Computed values

crystal; symmetry; system; functional; remark; ⁴⁷Ti anisotropic hyperfine coupling b (A∥ = a + 2b) [MHz]
rutile TiO₂; P4₂/mnm, tetragonal; W at the Ti position (W(Ti)), charge 0, spin 1, about Cs symmetry, nucleus: Ti with 6 O at 1.99 to 2.06 Å, with the most spin; r2SCAN on HSE06 geometries; "hardly checked against measurements for such a metal; the orbital term is left out, and may be large; in a test radical the isotropic part was over 25% off the all-electron value"; 4.43